Computed values

Task: estimate the LAK on r2SCAN geometries result for a Zn atom (bonded to 4 O; 3.73 Å from the defect) at interstitial H (charge +1; as a hydroxyl; nearest metals Zn at 2.3 Å, Zn at 2.4 Å, Zn at 2.4 Å, In at 2.5 Å and Zn at 2.6 Å) in In-Ga-Zn oxide (amorphous, 1:1:4 metal atomic ratio) (remark: such values missed their lab check; a learned potential made the glass; includes a lasting rearrangement of the glass).
Answer: ⁶⁷Zn quadrupole coupling C_Q (eQV_zz/h) -16.3 MHz

Task: estimate the r2SCAN meta-GGA result for B-doped wurtzite AlN with B on 25% of cation sites (fully relaxed, one Al36B12N48 SQS, lowest unconstrained polarization switching pathway found for 48 f.u.) (remark: not checked against measurements).
Answer: barrier height for polarization switching 59.4 meV per formula unit